Simulation summary

phonons at Γ and the response to a field (r2SCAN+rVV10) predicts that Al4SnSb2Se (I-42m) has an AMSET input static dielectric constant ε_0 of 12.8 and an effective PO phonon energy ħω_PO of 35 meV.

phonons at Γ and the response to a field (r2SCAN) gives hexagonal ordered In₀.₂₅Ga₀.₇₅Se (P6₃mc) an AMSET input static dielectric constant ε_0 of 8.7 and an effective PO phonon energy ħω_PO of 29 meV.

phonons at Γ and the response to a field (r2SCAN+rVV10) predicts that CuAu-I ordered InGaAs2 (P-4m2) has an AMSET input static dielectric constant ε_0 of 15.1 and an effective PO phonon energy ħω_PO of 30 meV.

phonons at Γ and the response to a field (r2SCAN) predicts that monoclinic ordered CuGaSe₀.₅S₁.₅ (C2) has an AMSET input static dielectric constant ε_0 of 10.2 and an effective PO phonon energy ħω_PO of 38 meV.

phonons at Γ and the response to a field (r2SCAN+rVV10) predicts that orthorhombic CdCu₂SiTe₂S₂ (Fmm2) has an AMSET input static dielectric constant ε_0 of 11.7 and an effective PO phonon energy ħω_PO of 21 meV.

phonons at Γ and the response to a field (r2SCAN) predicts that aragonite CaCO₃ (Pnma) has an AMSET input static dielectric constant ε_0 of 9.1 and an effective PO phonon energy ħω_PO of 49 meV.

phonons at Γ and the response to a field (r2SCAN) predicts that cubic ordered AlSb₀.₁₂₅As₀.₈₇₅ (F4̄3m) has an AMSET input static dielectric constant ε_0 of 10.5 and an effective PO phonon energy ħω_PO of 48 meV.

phonons at Γ and the response to a field (r2SCAN+rVV10) gives tetragonal SnMgTl₂Te₄ (I4̄2m) an AMSET input static dielectric constant ε_0 of 27.0 and an effective PO phonon energy ħω_PO of 9 meV.

phonons at Γ and the response to a field (r2SCAN) gives Sr3GeBr2 (Immm) an AMSET input static dielectric constant ε_0 of 18.6 and an effective PO phonon energy ħω_PO of 17 meV.

phonons at Γ and the response to a field (r2SCAN) gives AgMg2GaS4 (Pmn21) (temperature: 600, bands: hse06, carriers: holes, doping: 19) an AMSET input static dielectric constant ε_0 of 7.3 and an effective PO phonon energy ħω_PO of 45 meV.

phonons at Γ and the response to a field (r2SCAN) predicts that Zn2Te3O8 (C2/c) has an AMSET input static dielectric constant ε_0 of 17.0 and an effective PO phonon energy ħω_PO of 52 meV.

phonons at Γ and the response to a field (r2SCAN+rVV10) predicts that wurtzite LaN (P6₃mc) has an AMSET input static dielectric constant ε_0 of 17.3 and an effective PO phonon energy ħω_PO of 65 meV.

phonons at Γ and the response to a field (r2SCAN+rVV10) gives rhombohedral SbSiTe₃ (R3̄) an AMSET input static dielectric constant ε_0 of 33.4 and an effective PO phonon energy ħω_PO of 17 meV.

phonons at Γ and the response to a field (r2SCAN) predicts that hexagonal ScAgO₂ (P6₃/mmc) (temperature: 300, bands: hse06, carriers: holes, doping: 19) has an AMSET input static dielectric constant ε_0 of 12.2 and an effective PO phonon energy ħω_PO of 72 meV.

phonons at Γ and the response to a field (r2SCAN) gives tetragonal Bi₂Ba₄O (I4mm) (temperature: 600, bands: hse06, carriers: holes, doping: 19) an AMSET input static dielectric constant ε_0 of 23.3 and an effective PO phonon energy ħω_PO of 18 meV.

phonons at Γ and the response to a field (r2SCAN) predicts that orthorhombic ordered Mg₀.₅Zn₀.₅Te₀.₅Se₀.₅ (Pca2₁) (temperature: 900, bands: hse06, carriers: electrons, doping: 19) has an AMSET input static dielectric constant ε_0 of 8.4 and an effective PO phonon energy ħω_PO of 32 meV.

phonons at Γ and the response to a field (r2SCAN+rVV10) predicts that sulvanite-type VCu₃Te₄ (P4̄3m) (temperature: 900, carriers: electrons, doping: 19) has an AMSET input static dielectric constant ε_0 of 11.4 and an effective PO phonon energy ħω_PO of 13 meV.

phonons at Γ and the response to a field (r2SCAN) gives monoclinic Sc₂Se₂S (C2/m) an AMSET input static dielectric constant ε_0 of 22.5 and an effective PO phonon energy ħω_PO of 37 meV.

phonons at Γ and the response to a field (r2SCAN+rVV10) gives orthorhombic ZnBa₂Se₃ (Pnma) an AMSET input static dielectric constant ε_0 of 12.4 and an effective PO phonon energy ħω_PO of 22 meV.

phonons at Γ and the response to a field (r2SCAN+rVV10) predicts that monoclinic ordered GaSe₀.₇₅S₀.₂₅ (P2₁/m) (temperature: 600, bands: hse06, carriers: holes, doping: 19) has an AMSET input static dielectric constant ε_0 of 8.6 and an effective PO phonon energy ħω_PO of 34 meV.

phonons at Γ and the response to a field (r2SCAN+rVV10) predicts that monoclinic CdBi₄Se₇ (P2₁/m) (temperature: 900, bands: hse06, carriers: electrons, doping: 19) has an AMSET input static dielectric constant ε_0 of 78.2 and an effective PO phonon energy ħω_PO of 17 meV.

phonons at Γ and the response to a field (r2SCAN) predicts that monoclinic Al₂GaN₃ (Cm) has an AMSET input static dielectric constant ε_0 of 8.7 and an effective PO phonon energy ħω_PO of 104 meV.

phonons at Γ and the response to a field (r2SCAN+D4) predicts that orthorhombic AuBiSe (Pca2₁) has an AMSET input static dielectric constant ε_0 of 23.4 and an effective PO phonon energy ħω_PO of 15 meV.

phonons at Γ and the response to a field (r2SCAN) predicts that wurtzstannite ZnCu₂GeS₄ has an AMSET input static dielectric constant ε_0 of 9.8 and an effective PO phonon energy ħω_PO of 36 meV.

phonons at Γ and the response to a field (r2SCAN) predicts that MgBeSi2As4 (I-4) (temperature: 900, bands: hse06, carriers: holes, doping: 19) has an AMSET input static dielectric constant ε_0 of 11.1 and an effective PO phonon energy ħω_PO of 49 meV.

phonons at Γ and the response to a field (r2SCAN) gives tetragonal CuCaSF (P4/nmm) (temperature: 300, bands: hse06, carriers: electrons, doping: 19) an AMSET input static dielectric constant ε_0 of 13.8 and an effective PO phonon energy ħω_PO of 41 meV.

phonons at Γ and the response to a field (r2SCAN) predicts that Tl2Ag2SnTe4 (Fmm2) has an AMSET input static dielectric constant ε_0 of 36.5 and an effective PO phonon energy ħω_PO of 7 meV.

phonons at Γ and the response to a field (r2SCAN+rVV10) gives tetragonal Mg₄RbP₃ (P4/mmm) an AMSET input static dielectric constant ε_0 of 12.1 and an effective PO phonon energy ħω_PO of 22 meV.

phonons at Γ and the response to a field (r2SCAN+rVV10) gives hexagonal antiperovskite Ba₃SbN an AMSET input static dielectric constant ε_0 of 32.5 and an effective PO phonon energy ħω_PO of 25 meV.

phonons at Γ and the response to a field (r2SCAN+rVV10) predicts that chalcopyrite GaAgTe₂ (temperature: 300, bands: hse06, carriers: electrons, doping: 19) has an AMSET input static dielectric constant ε_0 of 12.0 and an effective PO phonon energy ħω_PO of 23 meV.

phonons at Γ and the response to a field (r2SCAN) predicts that monoclinic LaCN₂Cl (P2₁/m) has an AMSET input static dielectric constant ε_0 of 13.8 and an effective PO phonon energy ħω_PO of 39 meV.

phonons at Γ and the response to a field (r2SCAN) gives Ca2AsI (R-3m) an AMSET input static dielectric constant ε_0 of 11.8 and an effective PO phonon energy ħω_PO of 23 meV.